Computed values

## tetragonal ZrO2 (zirconia) [P42/nmc], scandium-for-zirconium substitution
r2SCAN results
net atomic charge of Sc from Bader analysis, defect charge state +1: 2.13 e
net atomic charge of Sc from Bader analysis, defect charge state -1: 2.13 e